gallium mononitride, zirconium incorporated on the gallium sublattice (Zr_Ga), charge +1, atom: Ga with 4 N at 1.93 to 1.97 Å, 3.3 Å from the defect by r2SCAN ΔSCF (remark: such values missed their lab check, which had only other elements) → Ga 2p core-level shift (CLS) referenced to the ideal bulk crystal 0.45 eV, Ga 2p BE shift due to initial-state effects, relative to the perfect lattice 0.48 eV, final-state contribution to the Ga 2p core-level shift relative to the perfect crystal -0.03 eV
amorphous In-Ga-Zn oxide (In:Ga:Zn = 1:4:1), Ga atom (neighbours O at 1.86, 1.90, 1.94 and 2.10 Å; H at 1.67 Å; nearest metal Ga at 2.99 Å; 1.67 Å from the defect) at an O vacancy holding two H (charge +2; as one H on metal and a hydroxyl; the missing O was bonded to 1 In and 2 Ga; nearest metals Ga at 1.6 Å, Ga at 2.0 Å, In at 2.6 Å, Ga at 3.2 Å and Ga at 3.3 Å) by HSE06 ΔSCF on r2SCAN geometries (remark: not checked against measurements; a learned potential made the glass; without the cell's charged background, about 0.2 eV higher per unit of positive charge) → core-electron binding energy shift ΔCEBE of Ga 2p from the Ga mean in the defect-free film -0.01 eV
a-InGaZnO4, Ga atom (neighbours O at 1.84, 1.85 and 1.87 Å; H at 1.69 Å; nearest metal Ga at 2.97 Å; 1.69 Å from the defect) at interstitial H (charge -1; as H on metal; nearest metals Ga at 1.7 Å, Zn at 1.7 Å, Ga at 3.0 Å, In at 3.3 Å and Ga at 3.4 Å) by r2SCAN ΔSCF (remark: not checked against measurements; a learned potential made the glass; the structure isn't a minimum in HSE06; usually not the lowest form at this charge; without the cell's charged background, about 0.2 eV higher per unit of positive charge) → core-electron binding energy shift ΔCEBE of Ga 2p from the Ga mean in the defect-free film -0.22 eV
amorphous In-Ga mixed oxide with a molar In-to-Ga ratio of 1:5, Ga atom (with a share of the trapped electrons; neighbours O at 1.84, 1.89 and 2.03 Å; nearest metal Ga at 2.57 Å; 1.54 Å from the defect) at an O vacancy (charge 0; the missing O was bonded to 3 Ga; nearest metals Ga at 1.4 Å, Ga at 1.5 Å, Ga at 2.3 Å, Ga at 2.7 Å and Ga at 3.4 Å) by HSE06 ΔSCF on r2SCAN geometries (remark: not checked against measurements; a learned potential made the glass; includes a lasting rearrangement of the glass) → core-electron binding energy shift ΔCEBE of Ga 2p from the Ga mean in the defect-free film -0.15 eV